DFT results

Crystal & System & Theory & Remark & Defect charge transition energy (0/-1) above the valence band edge of orthorhombic HfO$_{2}$ [eV] \\
\hline
O atom in an interstitial position near the boundary between orthorhombic HfO$_{2}$(100) and amorphous SiO$_{2}$ & 1.2 Å into the amorphous SiO2 from interface 1, bonded to 2 O at charge +2, bonded to 1 Hf + 1 Si at charge -2 & TASK & one site in one model; a metastable level in HSE06; the same calculation in HSE06 missed its lab check & 1.80 \\